Simulation summary

Immm Nb3B4(001) on P42/mnm MgF2(110)
functional: r2SCAN+rVV10
minimum interfacial distance: 2.17 Å
interface dipole Δ: -0.04 eV

Yb (111) on a Bi₂Te₂Se (0001) substrate
functional: r2SCAN+rVV10
minimum interfacial distance: 3.02 Å
interface dipole Δ: -1.16 eV